Calculated properties

Mg₃Fe₄V₆O₂₄ in No. 2, neutral vanadium vacancy by r²SCAN+U → vacancy-induced Δμ_tot 1 Bohr magnetons